3C-gallium phosphide, Zn_Ga-Cd_Ga, charge -1, spin 1/2, about Cs symmetry, nucleus: P with 4 Ga at 2.36 to 2.37 Å, 7.55 Å from the atom with the most spin by PBEsol on HSE06 geometries → local spin population from Voronoi analysis 0.026 electrons
adsorbate-free Nb(110) surface, ordered monolayer of the amine C12H27N (R-NH2 → RNH2*, R = dodecyl), 3.72 molecules per square nanometre, with 2 in the computational cell by BEEF-vdW on rev-vdW-DF2 geometries (remark: not checked against measurements) → ΔE_rxn per molecule (vs uncoated surface + gas, negative if favourable) -1.43 eV, bare-surface work function Φ_0 4.67 eV
intermediate in the gas-phase ligand-exchange reaction YCl₃ + AlH(CH₃)₂ → YHCl₂ + Al(CH₃)₂Cl, S = 0, new bonds formed and old bonds not yet broken by ωB97X-D3(BJ) → S − S(separated reactants) at 298 K and 1 bar -157.6 J/(mol K), Y–Al distance for the extra bond between the two reactants 3.17 Å, Mayer bond order for the additional inter-reactant Y-Al bond 0.16, Hirshfeld partial charge summed over the first reactant's atoms 0.03 e
Hf₀.₅Zr₀.₅O₂ in the tetragonal P42/nmc structure with Ba replacing 6.25% of the cations, charge-balanced by vacancies on 3.12% of the O sites, coherent with the (111) plane of the polar phase at +2% biaxial strain, in its own most stable orientation, one SQS supercell (Hf₁₅Zr₁₅Ba₂O₆₂) by r²SCAN+rVV10 (remark: the tetragonal cell is distorted, and is tetragonal only on average) → average bond length of O 2.148 Å